WPt3Si4 [Pm] was studied in r²SCAN, where its average of the 10 shortest interatomic distances from the W site equals 2.679 angstrom.